Computed values

HgInTeI in P3m1, #156, -1.6% isotropic strain within the (0001) plane / LDA / hole mass (harmonic mean over directions): 0.265 m_e / energy relative to the unstrained cell: 2.575 meV/atom / mean in-plane stress, positive in tension: -0.755 GPa
Au8Zn2Cd in C2/m, #12 / r²SCAN / formation energy: -0.2 eV per atom